First-principles data

crystal	symmetry	theory	ion-clamped dielectric constant	ε_ionic	index of refraction (n)	birefringence	sub-bandgap reflectance	electronic contribution to the polarizability [Å³ per formula unit]
Cs3(NH3)4F3	I-43d	DFT (r2SCAN)	2.33	4.38	1.53	0.000	0.044	19.9